First-principles data

MnCrNb2 (P4/mmm), neutral Cr monovacancy (VCr), 32 atoms per supercell by DFT-r2SCAN → density of states within about 0.4 eV of the Fermi level 0.759 states/eV per atom
La2SiGe (P21/m) by v2-sregTM → density of states within about 0.4 eV of the Fermi level 0.783 states/eV per atom
Ni2HfSi2 (I4/mmm) by AM05 → density of states within about 0.4 eV of the Fermi level 0.535 states/eV per atom
IrZrGe (Pnma) by mBEEF → density of states within about 0.4 eV of the Fermi level 0.521 states/eV per atom
L12 LaSn3 (Pm-3m), neutral Sn interstitial, 32-atom cell by DFT (LDA) → density of states within about 0.4 eV of the Fermi level 0.478 states/eV per atom
Rh6HfSb (P4/mmm), neutral C interstitial (C(i)), 32 atoms per supercell by DFT-HSE06 → density of states within about 0.4 eV of the Fermi level 0.436 states/eV per atom
Ge7Si5C2 (R3m) by GFN1-xTB (tight binding) → density of states within about 0.4 eV of the Fermi level 0.105 states/eV per atom
Ge3SiC4 (Pm) by DFT-HSE06 → density of states within about 0.4 eV of the Fermi level 0.183 states/eV per atom
Al6CoRh3Ru2 (I4/mmm), neutral Co-on-Rh antisite defect (CoRh) (site 1 of 2), 24 atoms per supercell by DFT-r2SCAN (remark: doubtful) → density of states within about 0.4 eV of the Fermi level 0.276 states/eV per atom
SnSi3 (P3m1), neutral Sn monovacancy (VSn) (site 1 of 3), 36 atoms per supercell by HSE12 → density of states within about 0.4 eV of the Fermi level 0.169 states/eV per atom
MoN (P63/mmc), Zn substituting for Mo (site 1 of 2), 25% Zn by HSEsol → density of states within about 0.4 eV of the Fermi level 0.194 states/eV per atom
Y4AsP2 (P21/m), neutral P-on-As antisite defect (PAs), 28 atoms per supercell by rev-vdW-DF2 → density of states within about 0.4 eV of the Fermi level 0.605 states/eV per atom
La6RhCo2 (P-31m) by HSEsol → density of states within about 0.4 eV of the Fermi level 0.720 states/eV per atom
Pt4ThLaSi4 (C2/m), Al-on-Si substitution (AlSi) (site 2 of 2), 1 out of 12 by MS-PBEl (remark: doubtful: the cells may differ in a second way, such as a distortion that only some of them made, so their differences needn't come from the stated change) → density of states within about 0.4 eV of the Fermi level 0.453 states/eV per atom
Pt12Mg3Ge (P4/mmm) by DFT-HSE06 → density of states within about 0.4 eV of the Fermi level 0.558 states/eV per atom
1T-TiSe2, O-on-Se substitution (OSe), 1 out of 18 by r²SCAN+rVV10 (remark: doubtful: the average over energy may be far from the value at the Fermi level itself, and can even change the other way) → density of states within about 0.4 eV of the Fermi level 0.257 states/eV per atom